{"formula": "C2GaGeMo4", "sg": "#187", "xc": "r2SCAN", "remark": "metallic, and in good metals electrons carry most of the heat", "κe (Wiedemann–Franz, 300 K) [W/m-K]": 19, "bulk-to-shear modulus ratio": 2.19, "speed of sound (longitudinal) [km/s]": 6.34, "transverse acoustic velocity [km/s]": 3.38, "average sound velocity [km/s]": 3.77, "ΘD [K]": 474, "minimum lattice contribution to the thermal conductivity [W/m-K]": 1.3}
{"formula": "F3InSn", "sg": "#63", "xc": "r2SCAN+rVV10", "c-axis electron effective mass [m_0]": 0.23, "electron effective mass me* along the b direction [m_0]": 1.6, "me*[100] [m_0]": 3.7}